SiGe (F-43m) with Ga on 6.25% of the Ge sites (1.5×10²¹ cm⁻³), ordered alloy, periodic array of neutral dopants, at the undoped r2SCAN lattice, no spin-orbit coupling
functional: HSE06 on r2SCAN geometries
remark: not checked against measurements
dopant scattering potential for holes (rms matrix element times cell volume, between states 0.80 Å⁻¹ apart and 0.36 eV from the band edge): 82 eV Å³

arsenic-doped 2H-MoS2 (P63/mmc) at a doping level of 3.7×10²⁰ atoms/cm³ (1% S-site substitution), ordered uncharged dopants in a bulk layered crystal, r2SCAN+rVV10-optimized lattice of the undoped material, spin-orbit effects ignored
functional: r2SCAN on r2SCAN+rVV10 geometries
remark: not checked against measurements
dopant scattering potential for holes (rms matrix element times cell volume, between states 0.46 Å⁻¹ apart and 0.31 eV from the band edge): 89 eV Å³

InAs:Zn (F-43m, N_Zn = 5.6×10²⁰ cm⁻³, 3.12% of In sites), ordered doping with neutral centers, lattice parameters constrained to undoped r2SCAN+rVV10 values, excluding spin-orbit coupling
functional: r2SCAN
remark: not checked against measurements
dopant scattering potential for holes (rms matrix element times cell volume, between states 0.52 Å⁻¹ apart and 0.24 eV from the band edge): 28 eV Å³

SiGe:Al (F-43m, N_Al = 7.3×10²⁰ cm⁻³, 3.12% of Si sites), ordered alloy supercell, periodic charge-neutral doping, pristine r2SCAN lattice constants, SOC not included
functional: LAK on r2SCAN geometries
remark: not checked against measurements
dopant scattering potential for holes (rms matrix element times cell volume, between states 0.57 Å⁻¹ apart and 0.34 eV from the band edge): 70 eV Å³